The rearranged defect that replaces one Al with Cl in Al6Re (space group Cmcm, #63) was studied in RPBE (remark: not checked against measurements), where its formation energy relative to that of off-center Cl on Al's site, at the 8f Al site equals -0.28 eV.